Q: What does RPBE + a wind-force scattering model give for the jump of one solute V atom into a neighboring Ag vacancy in metallic silver [#225] (d = 2.9 Å, Δ(x, y, z) = (0, 0.5, 0.5) in fractional coordinates) (remark: the same calculation in r2SCAN missed its lab check; the functionals differ widely; not relaxed in its magnetic state)?
A: The electron-wind coefficient K, the wind's effective charge times the resistivity (negative if pushed along the electron flow) (current along the jump) is -529 μΩ cm.